* CsCo2Sb2 (I4/mmm): r²SCAN largest atomic moment 1.60 μB, magnetisation 0.00 T, size of the spin polarisation at Fermi level 0.0 %, lead of parallel spins over the best other order -68 meV per magnetic atom
* CsNb₃S₆ (P-62m): r²SCAN (remark: the magnetic order is undecided) largest atomic moment 0.13 μB, magnetisation 0.03 T, size of the spin polarisation at Fermi level 33 %, lead of parallel spins over the best other order 0.0 meV per magnetic atom
* Ho₃MgC (Pm-3m): r²SCAN (remark: 4f moments left out) largest atomic moment 0.23 μB, magnetisation 0.11 T, size of the spin polarisation at Fermi level 46 %, lead of parallel spins over the best other order 70 meV per magnetic atom
* NiInO3 (R3): r²SCAN+U largest atomic moment 1.56 μB, magnetisation 0.22 T, lead of parallel spins over the best other order 16 meV per magnetic atom
* Li₃NiMnO₅ (P2/c): r²SCAN+U largest atomic moment 2.60 μB, magnetisation 0.00 T, lead of parallel spins over the best other order -7 meV per magnetic atom
* ScCr₂Ga (Fm-3m): r²SCAN+rVV10 largest atomic moment 3.58 μB, magnetisation 0.00 T, lead of parallel spins over the best other order -641 meV per magnetic atom
* FeNiGe (P6₃/mmc): r²SCAN largest atomic moment 2.79 μB, magnetisation 0.00 T, size of the spin polarisation at Fermi level 0.0 %, lead of parallel spins over the best other order -51 meV per magnetic atom
* RuO2 (Pa-3): r²SCAN largest atomic moment 0.57 μB, magnetisation 0.00 T, size of the spin polarisation at Fermi level 0.0 %, lead of parallel spins over the best other order -6 meV per magnetic atom
* La₂ThBe₃Si₃ (I4₁md): r²SCAN+rVV10 largest atomic moment 0.10 μB, magnetisation 0.05 T, size of the spin polarisation at Fermi level 7 %
* Gd₂SnS₂Br₄ (P-3m1): r²SCAN+rVV10 largest atomic moment 6.96 μB, magnetisation 0.00 T, lead of parallel spins over the best other order -1 meV per magnetic atom
* La₂Lu₃Pd₂Ag₂ (I4mm): r²SCAN (remark: the magnetic order is undecided) largest atomic moment 0.24 μB, magnetisation 0.00 T, size of the spin polarisation at Fermi level 0.0 %
* Sc₄Re₅Al₃ (P-6m2): r²SCAN (remark: the magnetic order is undecided) largest atomic moment 0.17 μB, magnetisation 0.06 T, size of the spin polarisation at Fermi level 6 %, lead of parallel spins over the best other order 0.0 meV per magnetic atom
* InCrF₄ (P4/mmm): r²SCAN largest atomic moment 2.36 μB, magnetisation 0.00 T, lead of parallel spins over the best other order -45 meV per magnetic atom
* Li₃CoAl₂ (P-3m1): GGA-PBE largest atomic moment 0.24 μB, magnetisation 0.00 T, size of the spin polarisation at Fermi level 0.0 %, lead of parallel spins over the best other order -1 meV per magnetic atom
* La₆CdPb (Fm-3m): r²SCAN largest atomic moment 0.22 μB, magnetisation 0.09 T, size of the spin polarisation at Fermi level 15 %